Calculated properties

We ran DFT (r2SCAN) on the 193Ir Mössbauer spectrum of Ir2FeAl in P4/mmm and found that its quadrupole splitting (Ir) is -0.83 mm/s, its field gradient Vzz (Ir) is -5.19 ×10²¹ V/m² and its field gradient's asymmetry (Ir) is 0.52. We ran DFT (r2SCAN) on the 197Au Mössbauer spectrum of trigonal Nb₃V₈Au in P3m1 and found that its quadrupole splitting (Au) is 0.29 mm/s, its field gradient Vzz (Au) is 2.78 ×10²¹ V/m² and its field gradient's asymmetry (Au) is 0.00. We ran DFT (r2SCAN) on the 193Ir Mössbauer spectrum of orthorhombic Gd₂YIrAu₂In₃ in Amm2 and found that its quadrupole splitting (Ir) is 2.23 mm/s, its field gradient Vzz (Ir) is 14.0 ×10²¹ V/m² and its field gradient's asymmetry (Ir) is 0.47. We ran DFT (r2SCAN) on the 193Ir Mössbauer spectrum of monoclinic GeIrSe in P2₁/c and found that its quadrupole splitting (Ir) is 2.29 mm/s, its field gradient Vzz (Ir) is 14.7 ×10²¹ V/m² and its field gradient's asymmetry (Ir) is 0.24. When the 193Ir Mössbauer spectrum of HfRhIr in P63/mmc is calculated with DFT (r2SCAN), the quadrupole splitting (Ir) is -1.34 mm/s, the field gradient Vzz (Ir) is -8.66 ×10²¹ V/m² and the field gradient's asymmetry (Ir) is 0.00. We ran r2SCAN+rVV10 on the 197Au Mössbauer spectrum of CsHg2AuCl8 in P-1 and found that its quadrupole splitting (Au) is -0.81 mm/s, its field gradient Vzz (Au) is -7.56 ×10²¹ V/m² and its field gradient's asymmetry (Au) is 0.15. When the 193Ir Mössbauer spectrum of tetragonal Ti₃Ir₂Pt in P4/mmm is calculated with DFT (r2SCAN), the quadrupole splitting (Ir) is 1.56 mm/s, the field gradient Vzz (Ir) is 10.1 ×10²¹ V/m² and the field gradient's asymmetry (Ir) is 0.00. When the 197Au Mössbauer spectrum of La8Au2C in C2/m is calculated with DFT (r2SCAN), the quadrupole splitting (Au) is 2.41 mm/s, the field gradient Vzz (Au) is 22.3 ×10²¹ V/m² and the field gradient's asymmetry (Au) is 0.36. When the 193Ir Mössbauer spectrum of Co3Ir in I4/mmm is calculated with DFT (r2SCAN), the quadrupole splitting (Ir) is 0.35 mm/s, the field gradient Vzz (Ir) is 2.27 ×10²¹ V/m² and the field gradient's asymmetry (Ir) is 0.00. When the 193Ir Mössbauer spectrum of monoclinic IrSiSe in P2₁/c is calculated with DFT (r2SCAN), the quadrupole splitting (Ir) is 2.25 mm/s, the field gradient Vzz (Ir) is 14.5 ×10²¹ V/m² and the field gradient's asymmetry (Ir) is 0.22. When the 197Au Mössbauer spectrum of monoclinic Y₂NiAu in P2₁/m is calculated with DFT (r2SCAN), the quadrupole splitting (Au) is -2.25 mm/s, the field gradient Vzz (Au) is -19.9 ×10²¹ V/m² and the field gradient's asymmetry (Au) is 0.63. When the 193Ir Mössbauer spectrum of orthorhombic Y₂IrAgGa₄ in Amm2 is calculated with DFT (r2SCAN), the quadrupole splitting (Ir) is 1.98 mm/s, the field gradient Vzz (Ir) is 12.2 ×10²¹ V/m² and the field gradient's asymmetry (Ir) is 0.57. When the 193Ir Mössbauer spectrum of IrPt in P4/nmm is calculated with DFT (r2SCAN), the quadrupole splitting (Ir) is -0.35 mm/s, the field gradient Vzz (Ir) is -2.25 ×10²¹ V/m² and the field gradient's asymmetry (Ir) is 0.00. When the 193Ir Mössbauer spectrum of hexagonal Hf₆IrBi₂ in P6̄2m is calculated with DFT (r2SCAN), the quadrupole splitting (Ir) is 5.68 mm/s, the field gradient Vzz (Ir) is 36.8 ×10²¹ V/m² and the field gradient's asymmetry (Ir) is 0.00. We ran DFT (r2SCAN) on the 197Au Mössbauer spectrum of tetragonal SrPdAuSi₂ in I4̄m2 and found that its quadrupole splitting (Au) is 0.31 mm/s, its field gradient Vzz (Au) is 2.93 ×10²¹ V/m² and its field gradient's asymmetry (Au) is 0.00. When the 197Au Mössbauer spectrum of Li3AuSe2 in Ibam is calculated with DFT (r2SCAN), the quadrupole splitting (Au) is -4.86 mm/s, the field gradient Vzz (Au) is -45.1 ×10²¹ V/m² and the field gradient's asymmetry (Au) is 0.31. When the 197Au Mössbauer spectrum of Ba2Au6ZnSi in Fm-3m is calculated with DFT (r2SCAN), the quadrupole splitting (Au) is -3.34 mm/s, the field gradient Vzz (Au) is -31.5 ×10²¹ V/m² and the field gradient's asymmetry (Au) is 0.00. We ran DFT (r2SCAN) on the 193Ir Mössbauer spectrum of CaIr2Al9 in I41/amd and found that its quadrupole splitting (Ir) is 2.07 mm/s, its field gradient Vzz (Ir) is 12.5 ×10²¹ V/m² and its field gradient's asymmetry (Ir) is 0.66. When the 197Au Mössbauer spectrum of orthorhombic Mg₅AuGa₂ in Pbam is calculated with DFT (r2SCAN), the quadrupole splitting (Au) is 0.89 mm/s, the field gradient Vzz (Au) is 7.59 ×10²¹ V/m² and the field gradient's asymmetry (Au) is 0.83. We ran DFT (r2SCAN) on the 197Au Mössbauer spectrum of SrAuZn in P-6m2 and found that its quadrupole splitting (Au) is 2.72 mm/s, its field gradient Vzz (Au) is 25.6 ×10²¹ V/m² and its field gradient's asymmetry (Au) is 0.00. When the 197Au Mössbauer spectrum of Ca2AuTe in Cmcm is calculated with r2SCAN+rVV10, the quadrupole splitting (Au) is 1.45 mm/s, the field gradient Vzz (Au) is 12.3 ×10²¹ V/m² and the field gradient's asymmetry (Au) is 0.84. We ran DFT (r2SCAN) on the 193Ir Mössbauer spectrum of hexagonal SrIr₃Si₂ in P6/mmm and found that its quadrupole splitting (Ir) is 1.79 mm/s, its field gradient Vzz (Ir) is 11.6 ×10²¹ V/m² and its field gradient's asymmetry (Ir) is 0.15. We ran DFT (r2SCAN) on the 197Au Mössbauer spectrum of monoclinic Cd₂AuPuO₆ in C2/m and found that its quadrupole splitting (Au) is 1.46 mm/s, its field gradient Vzz (Au) is 13.5 ×10²¹ V/m² and its field gradient's asymmetry (Au) is 0.33. We ran DFT (r2SCAN) on the 193Ir Mössbauer spectrum of tetragonal ScIrGe in P4/nmm and found that its quadrupole splitting (Ir) is -0.27 mm/s, its field gradient Vzz (Ir) is -1.75 ×10²¹ V/m² and its field gradient's asymmetry (Ir) is 0.00. We ran DFT (r2SCAN) on the 197Au Mössbauer spectrum of trigonal YMgAu₂Al₂ in P3̄m1 and found that its quadrupole splitting (Au) is 2.02 mm/s, its field gradient Vzz (Au) is 19.0 ×10²¹ V/m² and its field gradient's asymmetry (Au) is 0.00. When the 197Au Mössbauer spectrum of La3Co3Au in P21/m is calculated with DFT (r2SCAN), the quadrupole splitting (Au) is 1.07 mm/s, the field gradient Vzz (Au) is 9.51 ×10²¹ V/m² and the field gradient's asymmetry (Au) is 0.60. When the 197Au Mössbauer spectrum of hexagonal YAuZn₄ in P6̄m2 is calculated with DFT (r2SCAN), the quadrupole splitting (Au) is -1.53 mm/s, the field gradient Vzz (Au) is -14.4 ×10²¹ V/m² and the field gradient's asymmetry (Au) is 0.00. We ran DFT (r2SCAN) on the 197Au Mössbauer spectrum of monoclinic Sr₃Au₂Ge₄ in C2/m and found that its quadrupole splitting (Au) is 3.24 mm/s, its field gradient Vzz (Au) is 30.6 ×10²¹ V/m² and its field gradient's asymmetry (Au) is 0.01. We ran DFT (r2SCAN) on the 197Au Mössbauer spectrum of Ti2NiIr2AuAl2 in P-4m2 and found that its quadrupole splitting (Au) is 1.00 mm/s, its field gradient Vzz (Au) is 9.45 ×10²¹ V/m² and its field gradient's asymmetry (Au) is 0.00. We ran DFT (r2SCAN) on the 197Au Mössbauer spectrum of tetragonal YSc₂AuC in P4/mmm and found that its quadrupole splitting (Au) is -3.09 mm/s, its field gradient Vzz (Au) is -29.2 ×10²¹ V/m² and its field gradient's asymmetry (Au) is 0.00. When the 197Au Mössbauer spectrum of La3Au2In3 in P-62m is calculated with DFT (r2SCAN), the quadrupole splitting (Au) is 2.20 mm/s, the field gradient Vzz (Au) is 20.8 ×10²¹ V/m² and the field gradient's asymmetry (Au) is 0.00. We ran DFT (r2SCAN) on the 197Au Mössbauer spectrum of YbAuCd in Pnma and found that its quadrupole splitting (Au) is 2.33 mm/s, its field gradient Vzz (Au) is 19.6 ×10²¹ V/m² and its field gradient's asymmetry (Au) is 0.88.